## MgZnCl4 (I-4)
r²SCAN results
average electronic part of the relative permittivity: 2.553
static refractive index n(0) averaged over directions: 1.598
optical anisotropy Δn (ne − no): 0.019

## rubidium sodium gold arsenide RbNaAuAs (#40)
EV93 results
average electronic part of the relative permittivity: 7.666
static refractive index n(0) averaged over directions: 2.769

## CsSnSbBr6 (#149)
PBEsol+D3(BJ) results
average electronic part of the relative permittivity: 3.710
static refractive index n(0) averaged over directions: 1.926

## indium zinc hafnium nitride In2ZnHfN4 (#6)
PBEsol results
remark: doubtful
average electronic part of the relative permittivity: 7.496
static refractive index n(0) averaged over directions: 2.738